According to DFT-r2SCAN, La2IrO5 [I4/m, no. 87] (at 7.5 GPa) has a density of states N(E) averaged over approximately E_F ± 0.4 eV of 0.561 states/eV per atom. At the DFT-r2SCAN level, ZrRuSi4C6 [Pmm2, no. 25] shows a density of states N(E) averaged over approximately E_F ± 0.4 eV of 0.227 states/eV per atom. At the DFT-PBEsol level, Fe9Al8In4 [P1, no. 1] (+0.75% biaxial strain in the (100) plane) shows a density of states N(E) averaged over approximately E_F ± 0.4 eV of 0.623 states/eV per atom, a spin polarization around the Fermi energy of -37.15 %, a maximum spin magnetic moment on a single atom of 2.122 μ_B, an E_strain of 1.267 meV/atom and an average in-plane normal stress (+ tensile, − compressive) of 1.799 GPa. At the DFT (LDA) level, WNb3S7Te [Pm, no. 6] (at 3 GPa) shows a density of states N(E) averaged over approximately E_F ± 0.4 eV of 0.610 states/eV per atom. At the TM level, Nb4GaTe8 [F-43m, no. 216] shows a density of states N(E) averaged over approximately E_F ± 0.4 eV of 0.607 states/eV per atom. At the DFT-r2SCAN level, Cu12Sn3Sb [Fmm2, no. 42] (on the lattice of Ag12Sn3Sb) shows a density of states N(E) averaged over approximately E_F ± 0.4 eV of 0.292 states/eV per atom. At the MS1 level, Ti3C2Si MAX phase shows a density of states N(E) averaged over approximately E_F ± 0.4 eV of 0.297 states/eV per atom. At the r2SCAN+D3(BJ)-ATM level, Ag5PdAl9 [R3, no. 146] (+3.6% biaxial strain in the (10-10) plane) shows a density of states N(E) averaged over approximately E_F ± 0.4 eV of 0.278 states/eV per atom. According to DFT-HSE06, Fe3SiTe2 [P6_3/mmc, no. 194] has a density of states N(E) averaged over approximately E_F ± 0.4 eV of 0.278 states/eV per atom, a spin polarization around the Fermi energy of -6.46 % and a maximum spin magnetic moment on a single atom of 3.152 μ_B. According to DFT-r2SCAN, CaPdGa [P2_1/c, no. 14] (+2% biaxial strain in the (100) plane) has a density of states N(E) averaged over approximately E_F ± 0.4 eV of 0.383 states/eV per atom, an E_strain of 3.828 meV/atom and an average in-plane normal stress (+ tensile, − compressive) of 1.420 GPa. At the MS1 level, V2Se3 [P-31c, no. 163] (on the lattice of Cr2Se3) shows a density of states N(E) averaged over approximately E_F ± 0.4 eV of 0.338 states/eV per atom, a spin polarization around the Fermi energy of 96.78 % and a maximum spin magnetic moment on a single atom of 2.060 μ_B. According to DFT-HSE06, Mo3VS8 [Pmm2, no. 25] has a density of states N(E) averaged over approximately E_F ± 0.4 eV of 0.186 states/eV per atom.